First-principles data

Cd3S4Zn in P-43m by AM05 -> volume 23.3 Å³/atom
In3Lu6N2P in C2/m by PBEsol -> energy of formation -1.06 eV/atom
AlN2Y in P3m1 by PET-OMat-S (machine-learned potential) -> shear modulus (Hill average) 40.74 GPa, Young's modulus (Hill average) 110.5 GPa, elastic constant C11 181.6 GPa, elastic constant C12 93.29 GPa, elastic constant C13 103.3 GPa, elastic constant C33 198.7 GPa
AgAuSn4 in P4/mmm by PBEsol -> density of states within about 0.2 eV of the Fermi level 0.568 states/eV per atom, Drude plasma energy (mean over directions) 7.524 eV, Drude plasma energy (in the basal plane) 7.408 eV, Drude plasma energy (along c) 7.749 eV, resistivity times mean free path, ρλ (mean over directions) 9.190 10⁻¹⁶ Ω m², resistivity times mean free path, ρλ (in the basal plane) 9.254 10⁻¹⁶ Ω m²
Sc2S in P4/nmm, +1.5% biaxial strain in the (100) plane by HSE06 -> lowest optical phonon at the zone centre (negative if imaginary) 114.0 cm⁻¹
Nb3Ge5As in C2 by LDA -> density of states within about 0.2 eV of the Fermi level 0.350 states/eV per atom
CuPt2 in P63/mmc by AM05 -> volume 13.9 Å³/atom
F6MgRb2Zn in Fm-3m by HSE06 (remark: doubtful) -> hole mass (harmonic mean over directions) 6.537 m_e
Cd2K2OSe2 in C2/m, +3% (010) biaxial strain by SevenNet-0 (machine-learned potential) (remark: without LO-TO splitting) -> top optical phonon 455 cm-1
IrN2RhSr2 in Pmmm by vdW-DF (remark: without LO-TO splitting) -> top optical phonon 818 cm-1
GeO4Zr in I41/amd by LAK (remark: doubtful: it includes the strain energy of another functional's geometry) -> energy of formation -2.84 eV/atom
GeHfO8Zr2 in P2/m, lattice parameters set to HfTi2GeO8 values by HSE06 -> calculated smallest direct gap 4.676 eV
BaPbPdSi2 in I4mm, lattice parameters set to BaPdGeSi2 values by SevenNet-l3i5 (machine-learned potential) -> lowest optical phonon at the zone centre (negative if imaginary) 49.55 cm⁻¹
V2MoW in Pmmm by PBEsol -> volume 14.2 Å³/atom
Hg2MgTe4Zn in I-42m by HSE06 -> energy of formation -0.55 eV/atom
CuTa3W2 in P4/mmm by PBEsol -> volume 16.0 Å³/atom
AlAsGaSb in P3m1, -2.4% (0001) biaxial strain by r2SCAN -> strain normal to the (0001) plane 1.000 %
Mg4PbS3Se2 in C2/m by PET-OMat-S (machine-learned potential) (remark: without LO-TO splitting) -> top optical phonon 289 cm-1
CuMgP2Y in P3m1 by PET-MAD-S 1.6 (machine-learned potential) -> bulk modulus 75 GPa
AsTe2Y3 in P-3m1, -0.75% (0001) biaxial strain by PBEsol (remark: without LO-TO splitting) -> top optical phonon 215 cm-1
SnGe3S8 in C2 by r2SCAN -> hole mass (harmonic mean over directions) 0.726 m_e, highest zone-centre vibration of the computed cell 412.3 cm⁻¹, energy of mixing from GeS2 and SnS2 in the I-42d structure -0.297 meV/atom
Ba2PtZn in Amm2 by r2SCAN -> density 6.735 g/cm³, mean distance to the nearest neighbour 2.940 Å, lattice constant a 4.573 Å, lattice constant b 4.657 Å, lattice constant c 12.39 Å, mean distance from the Ba site to its 7 nearest neighbours 3.461 Å
AlAu3Zn2 in Cmmm, under 10 GPa by PET-OMat-S (machine-learned potential) (remark: without LO-TO splitting) -> top optical phonon 276 cm-1
La2Rh in R-3m, -0.8% biaxial strain in the (0001) plane by r2SCAN -> lowest optical phonon at the zone centre (negative if imaginary) 61.22 cm⁻¹